Simulation summary

Ge replacing Si near the interface of an amorphous SiO₂ layer on amorphous InGaZnO₄, 0.9 Å into the amorphous SiO2 from interface 2, at a site bonded to 4 O
functional: HISS
remark: one site in one model; shallow levels aren't counted
thermodynamically stable charge state for all Fermi levels in the gap of amorphous InGaZnO₄: 0.00 e

Sn replacing Ga near the interface of an amorphous HfO₂ layer on amorphous InGaZnO₄, 2.9 Å into the amorphous InGaZnO4 from interface 1, at a site bonded to 4 O
functional: r²SCAN
remark: one site in one model; shallow levels aren't counted
thermodynamically stable charge state for all Fermi levels in the gap of amorphous InGaZnO₄: 1 e